Calculations on N on Se's site beside a vacancy of Se across the layer in free-standing monolayer 2H-WSe2 with r2SCAN+rVV10 (remark: not checked against measurements) yield a pair binding energy (neutral defects, isolated defects minus complex) of 0.67 eV.
Calculations on the reaction butanal → C4H7O* + H* (by C-H scission) on bare W(110) slab (supercell area 1.13 nm², p_gas = 10 Pa) with transition-state theory on r2SCAN+rVV10 (remark: this method missed its lab check on sticking probabilities; assumes that the H is carried off) yield a log10 of the net turnover frequency in s⁻¹ at 150 °C, neglecting competing reactions of 4.5, a log10 of the net turnover frequency in s⁻¹ at 250 °C, neglecting competing reactions of 4.4, a log10 of the net turnover frequency in s⁻¹ at 350 °C, neglecting competing reactions of 4.4 and a log10 of the net turnover frequency in s⁻¹ at 450 °C, neglecting competing reactions of 4.4.
With DD-RSH-CAM, we obtain for interstitial W in CaF2 (space group Fm-3m) a nearest-neighbour W–F distance, charge state +6 of 1.87 Å, a nearest-neighbour W–F distance, charge state +4 of 2.03 Å, a nearest-neighbour W–F distance, charge state +3 of 2.10 Å, a nearest-neighbour W–F distance, charge state +2 of 2.18 Å, a nearest-neighbour W–F distance, charge state +1 of 2.21 Å and a nearest-neighbour W–F distance, charge state 0 of 2.22 Å.
With rev-vdW-DF2, we obtain for RhCl(CO)2* on Rh(211) (remark: some starts fell apart, so it may be short-lived) a nearest-neighbor distance from adsorbate Rh to surface Rh of 2.71 Å, a minimum bond length from adsorbed-species carbon to surface rhodium of 1.94 Å, a minimum bond length from adsorbed-species chlorine to surface rhodium of 2.51 Å, a longest Rh–C bond in the adsorbed species of 2.04 Å, an adsorbate C–O bond length of 1.18 Å and an adsorbate Rh–Cl bond length of 2.50 Å.
With B2GP-PLYP-D3(BJ)//ωB97X-D3(BJ), we obtain for gaseous NiCl2(OMe2) (name: dichloro(dimethyl ether)nickel) (remark: not checked against measurements) an electron affinity (vertical) of 2.38 eV, an EA_ad (anion is a loosely bound fragment complex) of 2.67 eV and a vertical detachment energy (VDE) of the anion as a loosely bound fragment complex of 3.71 eV.
With detailed balance with unit sticking on r2SCAN+rVV10//rev-vdW-DF2, we obtain for NH3 adsorbed on Al-terminated θ-CuAl2(001) (remark: the same calculation in rev-vdW-DF2 missed its lab check on binding energies) a lg(k_des/s⁻¹) at T = 200 °C of 5.6, a lg(k_des/s⁻¹) at T = 300 °C of 7.3 and a lg(k_des/s⁻¹) at T = 400 °C of 8.4.
With ωB97M-V/C-PCM//B3LYP-D4, we obtain for the aqueous cleavage of the Ti-O bond of Ti(OH)3-OTi(OH)3 (a cluster model of TiO2) by acid hydrolysis with H3O⁺ (3 further explicit waters, etchant at 1 mol/L, hydrolysis) (remark: this method missed its lab check; the change with temperature is unreliable; the metal has fewer neighbors than in many solids, so may react far more easily than its film; the metal may hold too few waters; ωB97M-V's barriers on metals are below measured ones; forms with a further bridge, which can be much lower, were left out) a common logarithm of the transition-state theory (TST) rate per bond per second in 1 molar etchant at 80 °C of 4.3 and a common logarithm of the transition-state theory (TST) rate per bond per second in 1 molar etchant at 160 °C of 3.6.
Calculations on adsorbed CF3 on amorphous HfO2 at an OH coverage of 6.7 groups per nm² (molecular adsorbate, areal density 0.84 nm⁻²) with HSE06-D3//r2SCAN+rVV10 (remark: not checked against measurements; one small patch, and a learned potential made the glass) yield an adsorption energy (negative if bound) of -0.56 eV.